At the r²SCAN level, TiAuAl [P6₃/mmc] shows a rigidity modulus of 62.6 GPa, a modulus of elasticity of 163 GPa, a transverse contraction ratio of 0.30, a calculated density of 9.19 g/cm³, a hydrostatic bulk modulus of 135 GPa and a universal anisotropy of 0.12.

According to r²SCAN, Sr7Re4O19 [C2/m] has a rigidity modulus of 60.1 GPa, a modulus of elasticity of 154 GPa, a transverse contraction ratio of 0.28, a calculated density of 7.05 g/cm³, a hydrostatic bulk modulus of 116 GPa and a universal anisotropy of 0.23.

At the r²SCAN level, Hf₃Mo₂Pd [Cmmm] shows a rigidity modulus of 57.8 GPa, a modulus of elasticity of 155 GPa, a transverse contraction ratio of 0.34, a calculated density of 12.8 g/cm³, a hydrostatic bulk modulus of 164 GPa and a universal anisotropy of 0.15.

According to r²SCAN, Nd₃B₂N₄ [Immm] has a rigidity modulus of 95.6 GPa, a modulus of elasticity of 239 GPa, a transverse contraction ratio of 0.25, a calculated density of 7.01 g/cm³, a hydrostatic bulk modulus of 156 GPa and a universal anisotropy of 0.34. As measured, Nd3B2N4 (Immm) has a density of 7.13 g/cm³ (orthorhombic, calculated from X-ray cell).